wurtzite beryllium oxide, germanium replacing beryllium, uncharged; r2SCAN meta-GGA; on-site force constant of Ge (softest direction) 16.5 eV/Å²; on-site force constant of Ge (intermediate direction) 16.5 eV/Å²; on-site force constant of Ge (stiffest direction) 18.1 eV/Å²
3C-silicon carbide in F4̄3m, germanium replacing silicon, uncharged; GGA-PBEsol; on-site force constant of Ge (in any direction) 24.0 eV/Å²
β-gallium(III) oxide in C2/m, germanium replacing gallium, fourfold-coordinated (tetrahedral) Ga site, net charge +1; HSE06 hybrid DFT; on-site force constant of Ge (softest direction) 32.0 eV/Å²; on-site force constant of Ge (intermediate direction) 39.5 eV/Å²; on-site force constant of Ge (stiffest direction) 41.0 eV/Å²
zinc-blende indium arsenide, germanium replacing arsenic, in the q = -1 charge state; HSE06 hybrid DFT; on-site force constant of Ge (in any direction) 10.6 eV/Å²